Task: estimate the r2SCAN result for zirconolite (CaZrTi2O7) (C2/c).
Answer: average Ca Bader charge 1.61 e, average Zr Bader charge 2.69 e, average Ti Bader charge 2.34 e and average O Bader charge -1.28 e

Q: What does r2SCAN+rVV10 give for Rb2TlLaCl6 (P21/c)?
A: The average Rb Bader charge is 0.87 e, the average Tl Bader charge is 0.75 e, the average La Bader charge is 2.11 e and the average Cl Bader charge is -0.77 e.

Q: What does r2SCAN give for CaYNi2Ge4 (Amm2)?
A: The average Ca Bader charge is 1.39 e, the average Y Bader charge is 1.72 e, the average Ni Bader charge is -0.56 e and the average Ge Bader charge is -0.50 e.

Task: estimate the r2SCAN result for Y2MgSn9 (P4/mmm).
Answer: average Y Bader charge 1.55 e, average Mg Bader charge 1.45 e and average Sn Bader charge -0.51 e